Calculated properties

formula  space group  theory  result  expt.
MnCu5  C2/m  r²SCAN  volumetric mass density 8.61 g/cm³; formation energy ΔEcp relative to the most competing phases 26 meV/atom; cohesive energy of the solid 3.79 eV atom⁻¹; total density of states (TDOS) at EF 0.35 per eV per atom  -
InSe  Pnnm  r2SCAN+rVV10  volumetric mass density 6.12 g/cm³; formation energy ΔEcp relative to the most competing phases 16 meV/atom; cohesive energy of the solid 3.31 eV atom⁻¹  InSe (phase not stated): density 5.55 g/cm³
Ga2SeS  Pnma  r2SCAN+D4  volumetric mass density 4.47 g/cm³; formation energy ΔEcp relative to the most competing phases 6 meV/atom  -
HfTeSe  P3m1  r2SCAN+rVV10  volumetric mass density 7.60 g/cm³; formation energy ΔEcp relative to the most competing phases 8 meV/atom; cohesive energy of the solid 5.22 eV atom⁻¹; total density of states (TDOS) at EF 0.03 per eV per atom  -
Be2GeSiP4  I-4  r2SCAN+rVV10  volumetric mass density 2.97 g/cm³; formation energy ΔEcp relative to the most competing phases 0 meV/atom; cohesive energy of the solid 4.26 eV atom⁻¹  -
TaTlSe3  Pnma  r2SCAN+rVV10  volumetric mass density 8.05 g/cm³; formation energy ΔEcp relative to the most competing phases -12 meV/atom; cohesive energy of the solid 4.52 eV atom⁻¹  -
AlGaCu2Te4  I-4  r2SCAN+rVV10  volumetric mass density 5.65 g/cm³; formation energy ΔEcp relative to the most competing phases 1 meV/atom; cohesive energy of the solid 3.49 eV atom⁻¹  -
Rb2CrF8  Pnma  r2SCAN+rVV10  volumetric mass density 3.97 g/cm³; formation energy ΔEcp relative to the most competing phases 93 meV/atom; cohesive energy of the solid 3.60 eV atom⁻¹  -
NiSc2Ge  P21/m  r²SCAN  volumetric mass density 5.15 g/cm³; formation energy ΔEcp relative to the most competing phases 32 meV/atom; cohesive energy of the solid 4.89 eV atom⁻¹; total density of states (TDOS) at EF 0.17 per eV per atom  -
V7RuCa12O32  P1  r²SCAN  volumetric mass density 3.64 g/cm³; formation energy ΔEcp relative to the most competing phases 14 meV/atom; cohesive energy of the solid 5.93 eV atom⁻¹  -
LiGe3P3  Pmc21  r²SCAN  volumetric mass density 3.64 g/cm³; formation energy ΔEcp relative to the most competing phases 3 meV/atom; cohesive energy of the solid 3.55 eV atom⁻¹  -
VTa2O6  P42/mnm  PBEsol  volumetric mass density 8.32 g/cm³; formation energy ΔEcp relative to the most competing phases 21 meV/atom  -